| compound | case | functional | remark | result |
|---|---|---|---|---|
| H-terminated Si(110) (one H per surface Si atom) | band of the antisymmetric deformation of CH3 bonded to Si (6 modes per cell) at the reacting site after the step Si-H* + SiMe3(NMe2) → Si-SiMe3* + HNMe2, simulation cell of 1.3 nm² | r²SCAN+rVV10 | the product may have lower forms | harmonic wavenumber (intensity-weighted mean) 1439 cm-1; harmonic wavenumber with D in place of H 1039 cm-1 |
| α-cristobalite SiO2(101) surface with 4.9 single silanol groups per nm² | band of the torsion of OH bonded to Si (mixed with the bend of OH bonded to Hf; one mode per cell) at the reacting site after the step Hf-O-H* + SiH3(NiPr2) → Hf-O-SiH3* + HNiPr2 (earlier: HfCl4 binds at O-H and loses Cl as HCl, then H2O replaces the grafted group's Cl with OH, releasing HCl (three times)), simulation cell of 1.6 nm² | r²SCAN+rVV10 | such values missed their lab check in r2SCAN+rVV10; the product may have lower forms | harmonic wavenumber 822 cm-1; harmonic wavenumber with D in place of H 598 cm-1 |